SrLa$_{2}$Cu (P4mm)
functional: PET-OMat-S (machine-learned potential)
C44: 15.59 GPa
Poisson's ratio ν$_{H}$ in the Hill approximation: 0.244
longitudinal acoustic velocity (polycrystalline average): 2.824 km s⁻¹
v$_{t}$ (polycrystal): 1.643 km s⁻¹
θ$_{D}$^el: 169.1 K

Au$_{3}$N (Pm$\bar{3}$m)
functional: HISS
C44: 18.23 GPa
Poisson's ratio ν$_{H}$ in the Hill approximation: 0.375
longitudinal acoustic velocity (polycrystalline average): 3.483 km s⁻¹
v$_{t}$ (polycrystal): 1.560 km s⁻¹
θ$_{D}$^el: 195.1 K

ScZrBi (I4/mmm)
functional: PET-OMAD-S (machine-learned potential)
C44: 32.18 GPa
Poisson's ratio ν$_{H}$ in the Hill approximation: 0.303
longitudinal acoustic velocity (polycrystalline average): 3.926 km s⁻¹
v$_{t}$ (polycrystal): 2.086 km s⁻¹
θ$_{D}$^el: 242.6 K

ordered K$_{0.5}$Na$_{0.5}$SrBr$_{3}$ (R3)
functional: MACE-MPA-0+D3(BJ) (machine-learned potential)
C44: 8.26 GPa
Poisson's ratio ν$_{H}$ in the Hill approximation: 0.345
longitudinal acoustic velocity (polycrystalline average): 2.910 km s⁻¹
v$_{t}$ (polycrystal): 1.416 km s⁻¹
θ$_{D}$^el: 143.8 K

Zn$_{6}$TiO$_{8}$ (Fm$\bar{3}$m)
functional: LDA+U
C44: 80.86 GPa
Poisson's ratio ν$_{H}$ in the Hill approximation: 0.326
longitudinal acoustic velocity (polycrystalline average): 6.523 km s⁻¹
v$_{t}$ (polycrystal): 3.317 km s⁻¹
θ$_{D}$^el: 514.0 K

Mg7Se2Te5 (R3m)
functional: PET-MAD-S 1.6 (machine-learned potential)
C44: 11.64 GPa
Poisson's ratio ν$_{H}$ in the Hill approximation: 0.338
longitudinal acoustic velocity (polycrystalline average): 3.939 km s⁻¹
v$_{t}$ (polycrystal): 1.947 km s⁻¹
θ$_{D}$^el: 206.1 K

Pt$_{3}$S$_{4}$Se$_{2}$ (P3m1)
functional: rVV10
C44: 26.97 GPa
Poisson's ratio ν$_{H}$ in the Hill approximation: 0.237

Al$_{5}$NP$_{4}$ (I$\bar{4}$)
functional: GFN1-xTB (tight binding)
C44: 49.63 GPa
Poisson's ratio ν$_{H}$ in the Hill approximation: 0.280
hardness (Vickers, empirical estimate): 5.685 GPa
longitudinal acoustic velocity (polycrystalline average): 7.268 km s⁻¹
v$_{t}$ (polycrystal): 4.019 km s⁻¹
θ$_{D}$^el: 495.8 K

Er$_{2}$BiTe (R$\bar{3}$m)
functional: SevenNet-l3i5 (machine-learned potential)
C44: 40.39 GPa
Poisson's ratio ν$_{H}$ in the Hill approximation: 0.327
longitudinal acoustic velocity (polycrystalline average): 2.946 km s⁻¹
v$_{t}$ (polycrystal): 1.493 km s⁻¹
θ$_{D}$^el: 160.5 K

LaRhAsO (P4/nmm)
functional: MACE-MPA-0 (machine-learned potential)
C44: 36.94 GPa
Poisson's ratio ν$_{H}$ in the Hill approximation: 0.310
longitudinal acoustic velocity (polycrystalline average): 4.465 km s⁻¹
v$_{t}$ (polycrystal): 2.344 km s⁻¹
θ$_{D}$^el: 297.6 K

ErPtP (F$\bar{4}$3m)
functional: rVV10+U
C44: 17.13 GPa
max. atomic spin moment m$_{s}$: 3.014 μB
Poisson's ratio ν$_{H}$ in the Hill approximation: 0.416
longitudinal acoustic velocity (polycrystalline average): 3.573 km s⁻¹
v$_{t}$ (polycrystal): 1.354 km s⁻¹
θ$_{D}$^el: 165.5 K

LaScSbTe (R3m)
functional: MACE-MPA-0 (machine-learned potential)
C44: 43.83 GPa
Poisson's ratio ν$_{H}$ in the Hill approximation: 0.272
longitudinal acoustic velocity (polycrystalline average): 3.980 km s⁻¹
v$_{t}$ (polycrystal): 2.228 km s⁻¹
θ$_{D}$^el: 237.8 K

Pd$_{3}$O$_{8}$ (R$\bar{3}$)
functional: SevenNet-l3i5 (machine-learned potential)
C44: 11.38 GPa
Poisson's ratio ν$_{H}$ in the Hill approximation: 0.397
longitudinal acoustic velocity (polycrystalline average): 4.438 km s⁻¹
v$_{t}$ (polycrystal): 1.835 km s⁻¹
θ$_{D}$^el: 276.9 K

NaSnGaF$_{6}$ (P312)
functional: PET-MAD-S 1.6 (machine-learned potential)
C44: 29.94 GPa
Poisson's ratio ν$_{H}$ in the Hill approximation: 0.364
longitudinal acoustic velocity (polycrystalline average): 4.383 km s⁻¹
v$_{t}$ (polycrystal): 2.027 km s⁻¹
θ$_{D}$^el: 279.6 K

ScAuIn (F$\bar{4}$3m)
functional: r²SCAN
C44: 23.29 GPa
Poisson's ratio ν$_{H}$ in the Hill approximation: 0.378
longitudinal acoustic velocity (polycrystalline average): 3.801 km s⁻¹
v$_{t}$ (polycrystal): 1.682 km s⁻¹
θ$_{D}$^el: 198.9 K

Pt$_{2}$AgCu$_{3}$ (P4/mmm)
functional: EAM (force field)
remark: doubtful: it relaxed to a cell whose proportions differ from the given one's by over 8%
C44: 72.32 GPa
Poisson's ratio ν$_{H}$ in the Hill approximation: 0.350
longitudinal acoustic velocity (polycrystalline average): 3.887 km s⁻¹
v$_{t}$ (polycrystal): 1.865 km s⁻¹
θ$_{D}$^el: 262.6 K

LaRu$_{2}$GeP (I4mm)
functional: SevenNet-0 (machine-learned potential)
C44: 26.14 GPa
Poisson's ratio ν$_{H}$ in the Hill approximation: 0.364
longitudinal acoustic velocity (polycrystalline average): 4.513 km s⁻¹
v$_{t}$ (polycrystal): 2.087 km s⁻¹
θ$_{D}$^el: 264.3 K

Ba$_{2}$MoZnN (P4/mmm)
functional: SevenNet-l3i5 (machine-learned potential)
C44: 15.44 GPa
Poisson's ratio ν$_{H}$ in the Hill approximation: 0.318
longitudinal acoustic velocity (polycrystalline average): 3.816 km s⁻¹
v$_{t}$ (polycrystal): 1.969 km s⁻¹
θ$_{D}$^el: 223.9 K

IrCuAl$_{2}$ (Fm$\bar{3}$m)
functional: HISS
C44: 117.8 GPa
Poisson's ratio ν$_{H}$ in the Hill approximation: 0.352

ZrNiSi (P$\bar{6}$2m)
functional: MACE-MPA-0 (machine-learned potential)
C44: 131.7 GPa
Poisson's ratio ν$_{H}$ in the Hill approximation: 0.290
longitudinal acoustic velocity (polycrystalline average): 6.526 km s⁻¹
v$_{t}$ (polycrystal): 3.549 km s⁻¹
θ$_{D}$^el: 476.6 K

ordered GaAs$_{0.8}$Sb$_{0.2}$ (I$\bar{4}$m2)
functional: PBEsol
C44: 49.33 GPa
Poisson's ratio ν$_{H}$ in the Hill approximation: 0.245
hardness (Vickers, empirical estimate): 5.994 GPa
longitudinal acoustic velocity (polycrystalline average): 4.676 km s⁻¹
v$_{t}$ (polycrystal): 2.717 km s⁻¹
θ$_{D}$^el: 312.1 K

ordered Ga$_{0.5}$Al$_{0.5}$P$_{0.25}$Sb$_{0.75}$ (R3m)
functional: PET-OMat-S (machine-learned potential)
C44: 26.56 GPa
Poisson's ratio ν$_{H}$ in the Hill approximation: 0.259
hardness (Vickers, empirical estimate): 4.441 GPa
longitudinal acoustic velocity (polycrystalline average): 4.536 km s⁻¹
v$_{t}$ (polycrystal): 2.586 km s⁻¹
θ$_{D}$^el: 282.4 K

Hf$_{2}$TaC$_{3}$ (P$\bar{3}$m1)
functional: PET-OMat-S (machine-learned potential)
C44: 203.6 GPa
Poisson's ratio ν$_{H}$ in the Hill approximation: 0.207
longitudinal acoustic velocity (polycrystalline average): 6.169 km s⁻¹
v$_{t}$ (polycrystal): 3.748 km s⁻¹
θ$_{D}$^el: 538.0 K

CuYTe$_{2}$ (I$\bar{4}$2d)
functional: PBEsol
C44: 5.91 GPa